Simulation summary

crystal, space group, system, theory, remark, result
(001)-oriented IrIn2O6 surface, P42/mnm, 14.7 Å thick layer, r2SCAN+D3(BJ), -, electronic DOS in a window of about ±0.2 eV centered on the Fermi energy 0.200 states/eV per atom; degree of spin polarisation around EF 79.45 %; max. atomic spin moment ms 1.221 μ_B
NbV5W4, P4/mmm, "(110) surface, 6.5 Å film", MS-B86bl, doubtful, electronic DOS in a window of about ±0.2 eV centered on the Fermi energy 1.111 states/eV per atom
Pd2Au4In3, -, "film, in (001) orientation,, ~8 Å thick, indexed on the ordered crystal's axes", BEEF-vdW, -, electronic DOS in a window of about ±0.2 eV centered on the Fermi energy 0.347 states/eV per atom
(001)-oriented Ag4Cu surface, C2/c, 6.9 Å thick layer, GGA-PBEsol, -, electronic DOS in a window of about ±0.2 eV centered on the Fermi energy 0.341 states/eV per atom
(110)-oriented Nb3W2Mo surface, P4mm, 4.5 Å thick layer, HSE, -, electronic DOS in a window of about ±0.2 eV centered on the Fermi energy 0.997 states/eV per atom
SnTiNb2S8, C2, "2D slab, 1 layer thick", r2SCAN+D3(BJ), -, electronic DOS in a window of about ±0.2 eV centered on the Fermi energy 0.408 states/eV per atom
(111)-oriented L12 VPd3 surface, -, 11.1 Å thick layer, r²SCAN, doubtful, electronic DOS in a window of about ±0.2 eV centered on the Fermi energy 0.841 states/eV per atom
ScPd2Sn, -, "(10-10) film, about 12 Å thick (on the ordered crystal's own axes), with Ni for the outermost Pd", r²SCAN, -, electronic DOS in a window of about ±0.2 eV centered on the Fermi energy 0.586 states/eV per atom